Calculated properties

Crystal	Space group	System	Theory	Remark	Calculated smallest valence-to-conduction band gap at the same k-point [eV]
Hf2Zr2Se7Te	Cm	-1% uniaxial strain along [001]	r2SCAN+D3(BJ)	doubtful: the gap is so narrow that the bands may be crossed or inverted	0.140
triclinic C10H8Cl2F2N2Pt	P-1, no. 2	under 0.5 GPa pressure	r2SCAN+D3(BJ)	-	2.617